First-principles data

PET-OMat-S (machine-learned potential) run on TaGe2 (tantalum digermanide) [I4/mmm, #139], +2% [100] uniaxial strain (remark: without LO-TO splitting) finished: top zone-centre optical mode = 207 1/cm
r²SCAN run on ZnFe2Na3F9 [P4/mmm, #123] finished: calculated E_CBM − E_VBM over the mesh k-points only (may exceed the true Eg, taken as 0 if below 0.1 eV) = 0.00 eV